DFT results

tetragonal SrNiSn₃ (I4mm), zirconium on the strontium site (Zr_Sr), 1 in every 5 substituted; r2SCAN+SOC (remark: doubtful: it includes the strain energy of another functional's geometry); substitution energy E_sub: 2.31 eV
trigonal RbLiTeCl₆ (P312); PBEsol; formation energy from the elements: -1.27 eV/atom
hexagonal Co₅Si₃ (P6₃/mcm), neutral vacancy on the cobalt sublattice (V_Co) (15-fold site), supercell of 32 atoms, under cobalt-rich conditions; SevenNet-l3i5 (machine-learned potential); formation energy: 0.98 eV
rhombohedral KPtF₆(112̄0) (R3̄m), 11.4 Å thin film; r2SCAN+D3(BJ)+SOC (remark: doubtful: the average over energy may be far from the value at the Fermi level itself, and can even change the other way); density of states within about 0.2 eV of the Fermi energy: 0.701 states/eV per atom
trigonal Sc₂HfRu₃ (P3̄m1), neutral vacancy on the ruthenium sublattice (V_Ru) (next to 3 Hf and 5 Sc), relative to the pure elements, supercell of 36 atoms; r2SCAN; formation energy: 2.08 eV
triclinic SrAgAuSiTe₃Se (P1); r2SCAN; mean separation ⟨d⟩ between gold and its 5 closest neighbors: 2.940 angstrom
trigonal GeSi₃C₃Sn (P3m1), neutral vacancy on the carbon sublattice (V_C) (site 2 of 6), relative to the pure elements, supercell of 48 atoms; PBEsol; formation energy: 2.65 eV
tetragonal ScGeTe (P4/nmm); HSE06; calculated bandgap: 0.00 eV
Ag3Al2GaS6 (P31m); PET-OMAD-S (machine-learned potential); incompressibility: 83 GPa
orthorhombic LiCaSb (Pnma); PET-MAD-S 1.6 (machine-learned potential); average volume per atom: 24.5 Å3/atom
CuIn2AsTe2 (I-4m2), (100) surface, 8.7 Å film; GAM (remark: doubtful: it includes the strain energy of another functional's geometry); E_surf: 0.30 J/m²
monoclinic Fe₂IrRh₆(001) (C2/m), 12.9 Å thin film; BEEF-vdW; density of states within about 0.2 eV of the Fermi energy: 1.405 states/eV per atom; spin polarisation in the vicinity of the Fermi level: 10.87 %; highest spin magnetic moment among all atomic sites: 2.957 Bohr magnetons
orthorhombic MgZrN₂(001) (Pnma), 11.1 Å thin film; HSE06; electron affinity χ: 1.65 eV
Pd2Ag5 (C2/m), neutral Pd vacancy, 28-atom cell, Ag-rich; PET-MAD-S 1.6 (machine-learned potential); formation energy: 0.71 eV
AsSeCl, neutral vacancy on the chlorine sublattice (V_Cl) in a sheet, simulation box of 36 atoms; PBEsol (remark: doubtful); net spin magnetic moment per cell: 0.967 Bohr magnetons
monoclinic Sc₂Mn₃Zn₃Cd (Cm); SevenNet-0 (machine-learned potential); average volume per atom: 15.7 Å3/atom
PtPdNi₂, slab cut parallel to the (112̄0) plane, around 8 angstroms thick, outermost palladium swapped out for zinc; PBEsol; work function Φ: 4.76 eV
Ti4Au4Al3Tl (P-43m); r2SCAN; formation energy from the elements: -0.42 eV/atom
orthorhombic FeAg₃F₇ (Cmmm), neutral vacancy on the fluorine sublattice (V_F) (4-fold site), simulation box of 33 atoms; r2SCAN+rVV10 (remark: not the ground state); net spin magnetic moment per cell: 13 Bohr magnetons; highest spin magnetic moment among all atomic sites: 4.136 Bohr magnetons
monoclinic ScBi₂S₄Cl (C2/m); HSE06; cell parameter a: 12.66 angstrom; b-axis length: 3.814 angstrom; unit-cell parameter c: 9.534 angstrom; density: 5.227 g/cm3; average nearest-neighbor distance ⟨d_NN⟩: 2.665 angstrom; conventional unit-cell parameter β: 120.1 deg
trigonal MgBeSe₂(112̄0) (P3m1), 11.6 Å thin film; PBE0@PBE; calculated bandgap: 4.59 eV
ZrTiSnS₆, neutral vacancy on the tin sublattice (V_Sn) in a sheet, simulation box of 36 atoms; HSE06; electron affinity χ: 5.43 eV
monoclinic NiAu₅ (C2/m); EAM (force field) (remark: doubtful: it relaxed to a cell whose proportions differ from the given one's by over 8%; without LO-TO splitting); highest phonon wavenumber at q = 0 (without LO–TO splitting): 168 cm⁻¹
monoclinic NbTeI₃ (P2/c); rev-vdW-DF2; harmonic average of the effective mass of holes over crystal directions: 1.134 m_0